Simulation summary

Ti3GeO8 [C222], (011) surface; r²SCAN; specific surface energy: 0.99 J/m2
PdCu5Ga2 [P-4m2], (111) surface; r²SCAN; specific surface energy: 1.45 J/m2
CoNi7Si8 [P-1], (01-1) surface, no spin; r²SCAN; specific surface energy: 2.05 J/m2
Pd13B2 [P-1], (03-4) surface; r²SCAN; specific surface energy: 1.75 J/m2